Simulation summary

DFT (LDA) predicts that a neutral vacant O site (Va_{O}) in IrLi6KO6 (#166) (28-site supercell, all Δμ = 0 relative to the elemental phases) has a defect formation energy of 4.88 eV. DFT (LDA) gives a neutral vacant Hf site (Va_{Hf}) (next to 4 C and 2 N) in ZrHfCN (#119) (32-site supercell, all Δμ = 0 relative to the elemental phases) (remark: doubtful: it includes the strain energy of another functional's geometry) a defect formation energy of 7.15 eV. DFT-r2SCAN gives a neutral vacant Rb site (Va_{Rb}) in FeRbSe2 (#15) (32-site supercell, all Δμ = 0 relative to the elemental phases) a defect formation energy of 3.44 eV. GAM gives a neutral C interstitial in MgIn2Bi (P4/mmm) (32-atom cell, from the pure elements) (remark: doubtful: it includes the strain energy of another functional's geometry) a defect formation energy of 4.96 eV. DFT-r2SCAN predicts that a neutral Se-on-Te antisite defect (Se_{Te}) (next to 3 Ge) in ordered Sn0.4Ge0.6Se0.4Te0.6 (#160) (40-site supercell, all Δμ = 0 relative to the elemental phases) has a defect formation energy of -0.25 eV. r2SCAN-L gives a neutral W interstitial in HfW2C2 (R-3m) (35-atom cell, from the pure elements) (remark: doubtful: it includes the strain energy of another functional's geometry) a defect formation energy of 7.14 eV. DFT-HSE06 predicts that a neutral vacant Zr site (Va_{Zr}) in RhZrAs (#157) (27-site supercell, all Δμ = 0 relative to the elemental phases) (remark: doubtful: it includes the strain energy of another functional's geometry) has a defect formation energy of 3.12 eV. r2SCAN+rVV10 gives a neutral Li interstitial in PbCd5S3Se3 (Cm) (36-atom cell, from the pure elements) (remark: doubtful: it includes the strain energy of another functional's geometry) a defect formation energy of -0.58 eV. DFT-HSE06 predicts that a neutral native S interstitial (S_{i}) in HfRaS3 (#38) (30-site supercell, all Δμ = 0 relative to the elemental phases) (remark: doubtful: it includes the strain energy of another functional's geometry) has a defect formation energy of 4.00 eV. DFT (LDA) gives a neutral vacant Se site (Va_{Se}) in a sheet of Sb2SSeTe (20-site supercell, all Δμ = 0 relative to the elemental phases) (remark: doubtful: it includes the strain energy of another functional's geometry) a defect formation energy of 1.46 eV. DFT-HSE06 gives a neutral Cu interstitial in InGa2B2Sb5 (Cm) (30-atom cell, from the pure elements) (remark: doubtful: it includes the strain energy of another functional's geometry) a defect formation energy of 1.79 eV. LAK predicts that a neutral Al vacancy in HfCrRuAl (F-43m) (32-atom cell, from the pure elements) (remark: doubtful: it includes the strain energy of another functional's geometry) has a defect formation energy of 4.89 eV.